Simulation summary

| crystal | symmetry | case | method | remark | conduction band minimum below the vacuum level [eV] | expt. |
|---|---|---|---|---|---|---|
| InAl4AsSb4 | R3m | (11-20) surface, 6.5 Å film | HSE06 hybrid DFT | - | 4.66 | - |
| Ba₂V₂O₇ (barium pyrovanadate) | C2/m | (1 1 0) facet, 18.5 Å thick | vdW-DF3-opt2 | - | 2.39 | - |
| Ga5P3Sb2 | Imm2 | (010) surface, 10.1 Å film | HSE06 hybrid DFT | - | 3.98 | - |
| Ag₂KPSe₄ | I-42m | (1 0 0) facet, 10.3 Å thick | HSE06 hybrid DFT | - | 3.30 | - |
| TiZr₂O₆ | P4₂/mnm | (1 0 1) facet, 8.5 Å thick | HSE06 hybrid DFT | - | 3.26 | - |
| Ca₃SeC₃ | P-6m2 | (11-20) facet, 4.0 Å thick | sX-LDA | - | 2.25 | - |
| RhTeCl | C2/m | isolated sheet, 2-layer | DFT-LDA | - | 4.70 | - |
| AlIn₂As₂Sb | Cm | (0 1 0) facet, 10.8 Å thick | DFT-LDA | - | 4.16 | - |
| La2Zr2O5Te2 | I4/mmm | (101) surface, 8.1 Å film | HSE06 hybrid DFT | - | 1.89 | - |
| BeGeSb2 | I-42d | (110) surface, 4.1 Å film | r2SCAN+D3(BJ) | - | 4.47 | - |
| Cd₂CaCs₂S₄ | C2/m | (0 1 0) facet, 4.2 Å thick | DFT-LDA | - | 2.91 | - |
| ZrSn₂F₈ | C2/m | isolated sheet, 2-layer | rVV10 | - | 2.42 | - |
| Sn₂Ge₃SeTe₄ | R3m | (11-20) facet, 4.3 Å thick | r2SCAN meta-GGA | - | 3.89 | - |
| PtNa₂S₂ | Cmc2₁ | (1 0 0) facet, 3.6 Å thick | r2SCAN meta-GGA | - | 2.83 | - |
| Zr₃Sr₂O₈ | C2/m | (1 1 0) facet, 5.6 Å thick | DFT-LDA | - | 1.83 | - |
| NaKGe₂As₂ | P3m1 | (11-20) facet, 3.8 Å thick | HSE06 hybrid DFT | - | 2.05 | - |
| Na₂CN₂ (disodium cyanamide) | C2/m | (0 1 0) facet, 9.9 Å thick | DFT-LDA | - | 1.97 | - |
| CuCdGaS3 | Cm | (010) surface, 3.8 Å film | HSE12s | - | 3.25 | - |
| Bi₂NiF₈ | - | V_F× (next to 2 Ni) in a sheet, supercell size: 33 atoms | r2SCAN meta-GGA | doubtful | 4.61 | - |
| MgO (magnesium oxide) | P6₃mc | (11-20) facet, 4.9 Å thick | DFT (PBEsol) | - | 2.68 | MgO (Fm-3m): electron affinity = 1 eV |
| Al₂Si₂O₇ | P2₁/c | (0 1 0) facet, 14.0 Å thick | N12-SX | - | 2.58 | - |
| TiV₂O₅ | Cmcm | (0 0 1) facet, 9.7 Å thick | r2SCAN+D3(BJ)-ATM | - | 3.67 | - |
| Sr2YSbO6 | P21/c | (010) surface, 5.9 Å film | SG4 | - | 2.31 | - |
| Mg2TaN3 | Cmc21 | (100) surface, 5.1 Å film | HSE06 hybrid DFT | - | 1.89 | - |
| Sb2S2Te | R3m | sheet, 2 layers | PBEsol+D3(BJ)-ATM | doubtful | 4.04 | - |
| ScPS₄ (scandium thiophosphate) | - | V_S× (site 2 of 4) in a sheet, supercell size: 36 atoms | r2SCAN+D3(BJ)-ATM | doubtful | 4.51 | - |
| SnPb₄SeTe₄ | R-3m | (11-20) facet, 4.5 Å thick | DFT (PBEsol) | - | 3.64 | - |
| AgCuAl2Se4 | I-42m | (100) surface, 11.2 Å film | HSE06 hybrid DFT | - | 4.74 | - |
| LuTaO₄ (lutetium tantalate) | C2/m | (0 0 1) facet, 13.4 Å thick | r2SCAN+rVV10 | - | 3.82 | - |
| Mg₃Se₂Te | Cc | (0 1 0) facet, 6.5 Å thick | r2SCAN meta-GGA | - | 3.00 | - |
| ZnCdMg₂O₄ | Cm | (0 1 0) facet, 6.7 Å thick | DFT (PBEsol) | - | 4.00 | - |
| La3NPSb | P21/m | (001) surface, 9.2 Å film | HSE06 hybrid DFT | - | 2.54 | - |